Computed values

(10-10) NaBaP surface (No. 189), d_slab = 6.8 Å by DFT-PBE (remark: doubtful: it includes the strain energy of another functional's geometry) → surface energy 0.6 J/m²
(110) gallium arsenide surface, d_slab = 4.0 Å by PET-OMat-S (machine-learned potential) → surface energy 0.4 J/m² [experimental value: surface energy = 0.76 J/m² (single crystal, (110) face, double cantilever beam)]
(100) In₂AlAs₂Sb surface (No. 44), d_slab = 4.3 Å by WC (remark: doubtful: it includes the strain energy of another functional's geometry) → surface energy 0.5 J/m²
(001) FeB-type titanium monosilicide surface (No. 62), d_slab = 7.4 Å by PET-OMat-S (machine-learned potential) → surface energy 2.3 J/m²
(110) KMnFeAs₂ surface (No. 67), d_slab = 4.9 Å by DFT-PBEsol → surface energy 1.0 J/m²
(10-10) wurtzite zinc telluride surface (No. 186), d_slab = 15.1 Å by RPBE+D3 (remark: doubtful: it includes the strain energy of another functional's geometry) → surface energy 0.3 J/m² [experimental value: ZnTe (F-43m): surface energy = 0.56 J/m² ((110) face, fracture energy, fracture experiments)]
(101) ThCr2Si2-type BaRh₂As₂ surface (No. 139), d_slab = 3.8 Å by DFT (LDA) → surface energy 1.3 J/m²
(110) AuIn surface (No. 123), d_slab = 10.4 Å by PET-OMAD-S (machine-learned potential) → surface energy 0.5 J/m²
(11-20) In₂NP surface (No. 156), d_slab = 9.7 Å by DFT-PBEsol (remark: doubtful: it includes the strain energy of another functional's geometry) → surface energy 0.4 J/m²
(10-10) Cu₂Al₃ surface (No. 164), d_slab = 10.8 Å by SevenNet-0 (machine-learned potential) → surface energy 1.1 J/m²
(11-20) NiAs-type palladium antimonide surface, d_slab = 8.2 Å by DFT-PBEsol → surface energy 0.9 J/m²
(110) hafnium silicate surface (No. 141), d_slab = 9.3 Å by DFT-PBEsol → surface energy 1.4 J/m²